First-principles data

With r2SCAN+rVV10, we obtain for FeHfCl6 (space group P-31c, trigonal) a calculated density of 3.81 g/cm^3, an E_hull (compound itself excluded from the hull) of -16 meV per atom and a crystal binding energy relative to isolated atoms of 4.24 eV/atom.